formula, space group, case, functional, adsorption energy of whole H2 in r2SCAN [eV]
Cs3Te3Ti, No. 12, (11-1) surface plane, r2SCAN, -0.07
Lu3Tl, P63/mmc, (0001) surface, r2SCAN, -0.16
Al4CdO7, No. 15, (100) surface plane, r2SCAN, -0.14
bismuth nickelate (BiNiO3), No. 14, (010) surface plane, r2SCAN, -0.05
La2O10Te2W, No. 15, (100) surface plane, r2SCAN, -0.10
Ta4N5, I4/m, (001) surface, r2SCAN, -0.22
Sc6Se5Si, No. 12, (131) surface plane, r2SCAN, -0.22
BaZnGe, P63/mmc, (10-12) surface, r2SCAN, -0.13
CRh3Y, No. 221, (111) surface plane, r2SCAN, -0.15
BaGaMg2Si, No. 107, (112) surface plane, r2SCAN, -0.08
BInTi3, No. 221, (100) surface plane, r2SCAN, -0.29
LaNiO3, R-3c, (10-14) surface, r2SCAN, -0.10